ordered Cd3BeSe2.5Te1.5 [P3m1] was studied in PET-OMAD-S (machine-learned potential), where its lowest optical phonon at the zone centre (negative if imaginary) equals 16.65 cm⁻¹. Within r²SCAN+D3(BJ), C14H14N4O6 [P-1] is found to have a lowest optical phonon at the zone centre (negative if imaginary) of 47.06 cm⁻¹. Cs2 Ir1 O6 Rb1 [Fm-3m] was studied in DFT-LDA, where its lowest optical phonon at the zone centre (negative if imaginary) equals -36.29 cm⁻¹. Ac1 Bi2 Li3 [P-3m1] was studied in DFT (PBEsol), where its lowest optical phonon at the zone centre (negative if imaginary) equals 61.63 cm⁻¹. Ag1 Bi2 Ca1 [P4/nmm] was studied in DFT (PBEsol), where its lowest optical phonon at the zone centre (negative if imaginary) equals 29.35 cm⁻¹. Ag2 Pd5 Sb1 [I4/mmm] was studied in PET-MAD-S 1.6 (machine-learned potential), where its lowest optical phonon at the zone centre (negative if imaginary) equals 89.18 cm⁻¹. Within EAM (force field), Ag1 Al5 [P-3m1] is found to have a lowest optical phonon at the zone centre (negative if imaginary) of 50.19 cm⁻¹. ordered HgS0.6Se0.2Te0.2 [R3m] was studied in SevenNet-l3i5 (machine-learned potential), where its lowest optical phonon at the zone centre (negative if imaginary) equals -99.72 cm⁻¹.